According to HSE06 on r2SCAN geometries, an O atom (neighbours Zn at 1.84 Å (which has 4 O), In at 2.09 Å (5 O), In at 2.14 Å (5 O); 2.79 Å from the defect) at an O vacancy (charge +2; the missing O was bonded to 1 Ga and 3 Zn; nearest metals Zn at 1.8 Å, Ga at 2.0 Å, Zn at 2.8 Å, Zn at 2.8 Å and In at 3.5 Å) in InGaZnO4 in a low-density amorphous state at 5.24 g/cm³ (remark: such values missed their lab check; a learned potential made the glass; includes a lasting rearrangement of the glass) has a quadrupole coupling C_Q of ¹⁷O of -2.71 MHz and a field-gradient asymmetry η of 0.61.